Calculated properties

Ag1 Al1 S2 (space group P3m1), +1.5% uniaxial strain parallel to [0001] | GGA-PBEsol | K0 84 GPa
B2 N1 P1 (space group P4̄m2), -0.5% uniaxial strain parallel to [001] | GGA-PBEsol | K0 234 GPa
Sc2Ge (space group P63/mmc) | PET-OMAD-S (machine-learned potential) | K0 80 GPa
Mo1 Ti1 (space group Pm3̄m) | EAM (force field) | K0 178 GPa